Sc2TeSe2 (Immm) by r2SCAN+rVV10 -> mean on site force constant (Sc) 109 N/m, mean on site force constant (Te) 88 N/m, mean on site force constant (Se) 109 N/m
BaC2 (C2/c) by DFT-r2SCAN -> mean on site force constant (Ba) 73 N/m, mean on site force constant (C) 449 N/m
Y6UO12 (R-3) by DFT-r2SCAN -> mean on site force constant (Y) 233 N/m, mean on site force constant (U) 663 N/m, mean on site force constant (O) 170 N/m
WOCl4 (I4) by r2SCAN+rVV10 -> mean on site force constant (W) 554 N/m, mean on site force constant (O) 320 N/m, mean on site force constant (Cl) 110 N/m
Tl3SbS3 (R3m) by r2SCAN+rVV10 -> mean on site force constant (Tl) 32 N/m, mean on site force constant (Sb) 166 N/m, mean on site force constant (S) 79 N/m
pseudowollastonite (CaSiO3) (C2/c) by DFT-r2SCAN -> mean on site force constant (Ca) 116 N/m, mean on site force constant (Si) 773 N/m, mean on site force constant (O) 317 N/m
bixbyite In2O3 by DFT-r2SCAN -> mean on site force constant (In) 260 N/m, mean on site force constant (O) 187 N/m
Ag4Ni3Sb2O10 (C2/m) by r2SCAN+U -> mean on site force constant (Ag) 128 N/m, mean on site force constant (Ni) 214 N/m, mean on site force constant (Sb) 558 N/m, mean on site force constant (O) 223 N/m
TlSbO2 (C2/c) by r2SCAN+rVV10 -> mean on site force constant (Tl) 56 N/m, mean on site force constant (Sb) 306 N/m, mean on site force constant (O) 164 N/m
SnCdK2 (Cmcm) by DFT-r2SCAN -> mean on site force constant (K) 19 N/m, mean on site force constant (Cd) 58 N/m, mean on site force constant (Sn) 67 N/m
CaAl2SiO8H4 (I41/a) by DFT-r2SCAN -> mean on site force constant (Ca) 139 N/m, mean on site force constant (Al) 349 N/m, mean on site force constant (H) 287 N/m, mean on site force constant (Si) 730 N/m, mean on site force constant (O) 384 N/m
Zr3Cu (P4/mmm) by DFT-r2SCAN -> mean on site force constant (Zr) 118 N/m, mean on site force constant (Cu) 47 N/m
Cs3VO8C (Cm) by DFT-r2SCAN -> mean on site force constant (Cs) 36 N/m, mean on site force constant (V) 699 N/m, mean on site force constant (C) 882 N/m, mean on site force constant (O) 294 N/m
Ir3Y5 (P4/ncc) by DFT-r2SCAN -> mean on site force constant (Y) 101 N/m, mean on site force constant (Ir) 92 N/m
CdMg4Te5 (P3m1) by r2SCAN+rVV10 -> mean on site force constant (Mg) 80 N/m, mean on site force constant (Cd) 79 N/m, mean on site force constant (Te) 94 N/m
BiSrF7 (P21/m) by DFT-r2SCAN -> mean on site force constant (Sr) 91 N/m, mean on site force constant (Bi) 610 N/m, mean on site force constant (F) 121 N/m
AlNiDy3S7 (P63) by DFT-r2SCAN -> mean on site force constant (Dy) 122 N/m, mean on site force constant (Ni) 90 N/m, mean on site force constant (Al) 225 N/m, mean on site force constant (S) 129 N/m
schafarzikite-type MnSb2O4 by r2SCAN+U -> mean on site force constant (Mn) 146 N/m, mean on site force constant (Sb) 325 N/m, mean on site force constant (O) 185 N/m
HgMgO2 (C2/c) by DFT-r2SCAN -> mean on site force constant (Mg) 136 N/m, mean on site force constant (Hg) 262 N/m, mean on site force constant (O) 183 N/m
CrP2S6 (R3) by r2SCAN+rVV10 -> mean on site force constant (Cr) 147 N/m, mean on site force constant (P) 314 N/m, mean on site force constant (S) 141 N/m
KInC2O6 (R-3) by DFT-r2SCAN -> mean on site force constant (K) 47 N/m, mean on site force constant (In) 270 N/m, mean on site force constant (C) 886 N/m, mean on site force constant (O) 397 N/m
HgH2F14As2 (P-1) by r2SCAN+rVV10 -> mean on site force constant (Hg) 133 N/m, mean on site force constant (As) 821 N/m, mean on site force constant (H) 229 N/m, mean on site force constant (F) 203 N/m
LaScS3 (Pnma) by DFT-r2SCAN -> mean on site force constant (La) 97 N/m, mean on site force constant (Sc) 140 N/m, mean on site force constant (S) 106 N/m
AgYSrTe2S (Cmcm) by r2SCAN+rVV10 -> mean on site force constant (Ag) 60 N/m, mean on site force constant (Sr) 51 N/m, mean on site force constant (Y) 94 N/m, mean on site force constant (Te) 88 N/m, mean on site force constant (S) 90 N/m
NiRbBr3 (P63/mmc) by r2SCAN+U+rVV10 -> mean on site force constant (Rb) 16 N/m, mean on site force constant (Ni) 97 N/m, mean on site force constant (Br) 61 N/m
SrCo3C4O12 (R3) by r2SCAN+U -> mean on site force constant (Sr) 144 N/m, mean on site force constant (Co) 161 N/m, mean on site force constant (C) 884 N/m, mean on site force constant (O) 399 N/m
Pd2Se3 (Cmcm) by r2SCAN+rVV10 -> mean on site force constant (Pd) 163 N/m, mean on site force constant (Se) 140 N/m
GaNd3O6 (Cmc21) by DFT-r2SCAN -> mean on site force constant (Nd) 225 N/m, mean on site force constant (Ga) 349 N/m, mean on site force constant (O) 171 N/m
In2IrSr (Cmcm) by DFT-r2SCAN -> mean on site force constant (Sr) 64 N/m, mean on site force constant (Ir) 115 N/m, mean on site force constant (In) 95 N/m
ZnHg3S4 (P-43m) by r2SCAN+rVV10 -> mean on site force constant (Hg) 71 N/m, mean on site force constant (Zn) 101 N/m, mean on site force constant (S) 125 N/m
UCoTlS3 (Cmcm) by DFT-r2SCAN -> mean on site force constant (Tl) 16 N/m, mean on site force constant (Co) 108 N/m, mean on site force constant (U) 189 N/m, mean on site force constant (S) 105 N/m
BiAsO3 (P21/c) by r2SCAN+rVV10 -> mean on site force constant (Bi) 194 N/m, mean on site force constant (As) 414 N/m, mean on site force constant (O) 195 N/m